DFT results

Within r2SCAN+rVV10, interstitial N in zinc-blende InSb (F-43m) is found to have a Bader charge of the N atom in charge state +1 of -1.40 e and a Bader charge of the N atom in charge state 0 of -1.41 e. A neutral N atom on P's site in clean InP(001)-2×4 with mixed dimers (2.77 nm² cell) was studied in r2SCAN+rVV10, where its Bader charge of the N atom (in the third atomic layer) equals -1.47 e, its Bader charge of the N atom (in the fifth atomic layer) equals -1.46 e and its Bader charge of the N atom (in the seventh atomic layer) equals -1.46 e. N_i in fluorite calcium fluoride was studied in r2SCAN meta-GGA (remark: the guest may have taken a host atom's site), where its Bader charge of the N atom in charge state -3 equals -1.87 e. N_i in In4AsP3 (#215) (ordered phase of the alloy) was studied in r2SCAN+rVV10 (remark: this charge state isn't settled), where its Bader charge of the N atom in charge state +1 equals -1.66 e. N_i in tungstenite (tungsten disulfide) (#194) was studied in r2SCAN+rVV10, where its Bader charge of the N atom in charge state 0 equals -1.46 e and its Bader charge of the N atom in charge state -1 equals -1.43 e. Within r2SCAN+rVV10, N on As's site in zinc-blende InAs (F-43m) is found to have a Bader charge of the N atom in charge state 0 of -1.42 e.